Simulation summary

r2SCAN predicts that a neutral beryllium self-interstitial in beryllium cadmium selenide BeCdSe$_2$ [P$\bar{4}$m2] (relative to the pure elements, supercell of 32 atoms) has an E$_{form}$ of 2.68 eV. r2SCAN+D3(BJ)-ATM predicts that a neutral scandium monovacancy (site 2 of 2) in Sc-Pd-Sn compound Sc$_3$Pd$_{12}$Sn [P4/mmm] (relative to the pure elements, supercell of 32 atoms) has an E$_{form}$ of 5.27 eV. r2SCAN+D3(BJ)-ATM gives the hafnium copper telluride Hf$_6$CuTe$_2$ [P$\bar{6}$2m] a DOS within ~0.2 eV of E$_F$ of 0.415 states/eV per atom. r2SCAN predicts that the (11$\bar{2}$0) surface of Ti-Pd-Al compound TiPd$_4$Al$_3$ [R$\bar{3}$m] (8.7-Å-thick slab) has a DOS within ~0.2 eV of E$_F$ of 0.545 states/eV per atom. r2SCAN gives Cu$_2$CdGeSe$_2$Te$_2$ [Fmm2] a cell length a of 8.446 Å, a lattice parameter b of 8.491 Å and a unit-cell edge length c of 11.52 Å. PBEsol+DMFT gives Zn substituting for Co in CsCo2Se2 [I4/mmm] (10% Zn) a highest long-lived on-site d-electron moment in the paramagnetic (PM) phase of 1.802 Bohr magnetons and a max. d-shell μ$_{inst}$ of 2.001 Bohr magnetons. PBEsol gives the (110) surface of francium nickel chloride Fr$_2$NiCl$_6$ [Fm$\bar{3}$m] (14.5-Å-thick slab) an ionisation energy of 6.63 eV. HSE06+D3(BJ) predicts that a sheet of SbSeO [C2] (1 layer) (remark: doubtful: it includes the strain energy of another functional's geometry) has a heat of formation of -0.52 eV atom⁻¹.